Computed values

crystal, space group, theory, energy above hull [meV/atom], cohesive energy [eV/atom], density [g/cm³]
Ca9 In3 N2, "P-3m1, no. 164", DFT (r2SCAN), 0.0, 3.25, 3.25